Computed values

Q: What does r²SCAN+rVV10 give for wurtzite Al0.67Sc0.33N with P on 4.17% of the anion sites (stress-free, one quasi-random Al32Sc16P2N46 cell)?
A: The static dielectric constant in the c-plane, strain-clamped is 9.86 and the ε33^S (static) is 12.92.

Q: What does ωB97M-V/SMD//B3LYP-D4 give for the aqueous cleavage of the Si-N bond of Si(OH)3-NH2 (a cluster model of silicon nitride) by acid hydrolysis with H3O⁺ (2 further explicit waters, etchant at 1 mol/L, associative path) (remark: this method missed its lab check)?
A: The Gibbs free energy of association of the separated reactants into the reactant complex at 25 °C is -19.4 kJ/mol, the Gibbs free energy change at 25 °C from the separated reactants to transition state 1 (Si-O bond-forming step) is -14.6 kJ/mol, the Gibbs free energy change for forming the intermediate adduct from the separated reactants at 25 °C is -27.2 kJ/mol, the ΔG(separated reactants → TS2) for Si–N bond cleavage with 4 transfers of H at 25 °C is 4.9 kJ/mol and the relative free energy of the product complex (PC) at 25 °C, with the sum of the isolated reactants set to zero is -84.8 kJ/mol.